* NbWSe4 [P-6m2], -2.4% biaxial strain in the (0001) plane: PBE+D3(BJ) near-Fermi-level density of states (DOS, window half-width ≈ 0.2 eV) 0.479 states/eV per atom, strain-induced change in total energy 16.39 meV atom⁻¹, average in-plane normal stress (+ tensile, − compressive) -5.535 GPa
* Li2NbO6V [R-3, No. 148]: PBE crystallographic density D_x 4.175 g cm⁻³, average nearest-neighbor distance 1.922 Å, unit-cell parameter a 5.138 Å, length of lattice vector c 13.24 Å, avg. NN distance at the V site (6 neighbors) 1.885 Å